diffusion Monte Carlo on cohesion (with LDA's fixed nodes, against r2SCAN+rVV10) run on LiSrSb (Pnma) finished: correction by diffusion Monte Carlo to the cohesive energy = -0.14 eV per atom